Calculated properties

an antiparallel bilayer of MoSe2 on WSe2 in AbA CbC stacking, sites lettered from the bottom, anions in capitals, strained to a common lattice, doped by two symmetric gates, carriers at 300 K, atoms held fixed | r2SCAN+rVV10 (remark: not checked against measurements) | electronic free energy relative to AbA BaB stacking with 3×10¹³ electrons per cm²: 21.94 meV per unit cell